VASP (PBEsol) run on GaSb doped to 10^20.37 cm⁻³ with zinc, grown at 700 °C in 10^−1 bar of hydrogen with the anion chemical potential a fraction 1 of the way from the anion-poor to the anion-rich limit, and subsequently annealed at 400 °C finished: log10 hole carrier concentration (cm-3) = 20.37, acceptor ionization energy E_A = 0.0105 eV, supersaturation of the dopant = -0.377 eV
DFT (PBE) run on La5Tl3 (I4/mcm) finished: magnetic moment = 0.00 μB per atom
DFT (r2SCAN) run on MnCu3 (Pm-3m) finished: D_calc = 8.23 g/cm3, cohesive energy (E_coh) = 3.72 eV atom⁻¹, DOS at the Fermi level = 0.449 per eV per atom
rev-vdW-DF2 run on Pb7PtI16 (C2/m), spin-restricted finished: V/N = 41.5 A^3/atom
r²SCAN+rVV10 run on beta-BaZn2As2 (I4/mmm), (1 0 3) surface plane finished: E_vac − E_VBM = 3.86 eV
DFT (r2SCAN) run on Ru4AlSi3 (P4/mmm) finished: D_calc = 8.54 g/cm3, cohesive energy (E_coh) = 6.08 eV atom⁻¹, DOS at the Fermi level = 0.18 per eV per atom
DFT (r2SCAN) run on LiBeP (P4/nmm) finished: shear modulus = 46 GPa, modulus of elasticity in tension = 112 GPa
DFT (r2SCAN) run on TaRu3C (Pm-3m) finished: magnetic moment = 0.00 μB per atom
DFT (PBEsol) run on CsNaRu3As3 (P4mm) finished: magnetic moment = 0.00 μB per atom
r²SCAN+rVV10 run on SnRu6Mo12Se24 (P-1) finished: ΔH_f = -0.60 eV atom⁻¹
DFT (PBE) run on CsCu4Au6 (P-31m) finished: magnetic moment = 0.00 μB per atom
DFT (r2SCAN) run on Li2TiS2 (P-3m1) finished: V/N = 15.7 A^3/atom
Our DFT code (PBEsol) run on In2O3: In2O3 with 1 N, 2 O and 1 H added, structure 47ab47 finished: E − E_initial = -0.85 eV
VASP (PBEsol) run on GaAs:Mg,O ([Mg] = 10^17 cm⁻³, [O] = 10^15 cm⁻³) grown at 800 °C with anion share 0 finished: log10 hole carrier concentration (cm-3) = 17.44, log10 of the compensating charge concentration in cm⁻³ = 14.12, supersaturation of the dopant = 0.739 eV
RPBE against the same mixture run on Ag3Te2 (P4/nmm), compare: mixture finished: energy above the competing-phase mixture (RPBE) = 65 meV atom⁻¹
hybrid DFT (HSE06) run on TlGeCl7 (P-3) finished: calculated energy band gap = 3.71 eV
DFT (r2SCAN) run on CoBe3Al2 (R3m) finished: D_calc = 3.77 g/cm3, energy relative to the most stable decomposition products = 216 meV atom⁻¹, cohesive energy (E_coh) = 3.98 eV atom⁻¹, DOS at the Fermi level = 0.27 per eV per atom
r²SCAN+rVV10 run on Pd4Pb4GeAs (Cm) finished: ΔH_f = -0.29 eV atom⁻¹
DFT (r2SCAN) run on TaSbO5 (P-1) finished: D_calc = 7.69 g/cm3, energy relative to the most stable decomposition products = -25 meV atom⁻¹, cohesive energy (E_coh) = 5.81 eV atom⁻¹
r²SCAN+rVV10 run on BaCuN (Cmcm) finished: D_calc = 5.59 g/cm3, energy relative to the most stable decomposition products = 39 meV atom⁻¹, cohesive energy (E_coh) = 4.20 eV atom⁻¹
DFT (r2SCAN) run on HfGeSe (P4/nmm) finished: magnetic moment = 0.00 μB per atom
r²SCAN+rVV10 run on Rb2SnCl4 (Fmm2) finished: ΔH_f = -1.80 eV atom⁻¹
r²SCAN+rVV10 run on ScPdAs (P63mc) finished: D_calc = 7.15 g/cm3, cohesive energy (E_coh) = 5.05 eV atom⁻¹, DOS at the Fermi level = 0.04 per eV per atom
Our DFT code (PBEsol) run on HfO2: monoclinic HfO2 with 1 Mg and 1 O added, in charge state +2, structure da0940 finished: E − E_initial = -0.02 eV